DFT results

- titanium(III) oxybromide (Pmmn), at a temperature of 300 K: r2SCAN+U+rVV10 wavenumber below which modes carry 50% of the heat in a polycrystal with 100 nm grains 104 cm-1, wavenumber below which modes carry 90% of the heat in a polycrystal with 100 nm grains 399 cm-1
- ZnAl2GeN4 (I-42m), at a temperature of 600 K: r2SCAN meta-GGA phonon frequency below which 50% of the heat is carried 100 cm-1, phonon frequency below which 90% of the heat is carried 295 cm-1